Simulation summary

| Formula | Space group | Method | Result |
|---|---|---|---|
| MnNaTeO6 | P-31c | r2SCAN | Mn–O nearest-neighbor distance 1.86 angstrom; Te–O nearest-neighbor distance 1.93 angstrom; Na–O nearest-neighbor distance 2.43 angstrom |
| TaCrBa2S6 | Fm-3m | r2SCAN | Cr–S nearest-neighbor distance 2.40 angstrom; Ta–S nearest-neighbor distance 2.43 angstrom; Ba–S nearest-neighbor distance 3.41 angstrom |
| CaNiO5As | P212121 | r2SCAN+U | As–O nearest-neighbor distance 1.68 angstrom; Ni–O nearest-neighbor distance 1.83 angstrom; Ca–O nearest-neighbor distance 2.29 angstrom |
| Pt3NiSr2Sb4 | P-4m2 | r2SCAN | Ni–Sb nearest-neighbor distance 2.66 angstrom; Pt–Sb nearest-neighbor distance 2.66 angstrom; Sr–Ni nearest-neighbor distance 3.44 angstrom |
| ScCe2Cs3S6 | C2/m | r2SCAN+rVV10 | Sc–S nearest-neighbor distance 2.66 angstrom; Ce–S nearest-neighbor distance 2.86 angstrom; Cs–S nearest-neighbor distance 3.43 angstrom |
| Bi4Ag4Ba3 | Immm | r2SCAN+rVV10 | nearest-neighbour spacing d(Ag–Ag) 2.83 angstrom; Ag–Bi nearest-neighbor distance 2.93 angstrom; Ba–Bi nearest-neighbor distance 3.46 angstrom |
| AuMgGd | P-62m | r2SCAN | Mg–Au nearest-neighbor distance 2.79 angstrom; Gd–Au nearest-neighbor distance 3.10 angstrom |
| ZnRhNiLa | R3m | r2SCAN | Ni–Zn nearest-neighbor distance 2.51 angstrom; Rh–Zn nearest-neighbor distance 2.53 angstrom; La–Ni nearest-neighbor distance 2.71 angstrom |
| FeHfGe | I4/mmm | r2SCAN | Fe–Ge nearest-neighbor distance 2.55 angstrom; Hf–Ge nearest-neighbor distance 2.71 angstrom |
| Cu2Rb2Cl5 | Ima2 | r2SCAN+rVV10 | Cu–Cl nearest-neighbor distance 2.26 angstrom; Rb–Cl nearest-neighbor distance 3.12 angstrom |
| RhCuGe | P4/nmm | r2SCAN | Rh–Ge nearest-neighbor distance 2.40 angstrom; Cu–Ge nearest-neighbor distance 2.49 angstrom |
| AgCrP2O7 | P21/c | r2SCAN+U | P–O nearest-neighbor distance 1.50 angstrom; Cr–O nearest-neighbor distance 1.94 angstrom; Ag–O nearest-neighbor distance 2.36 angstrom |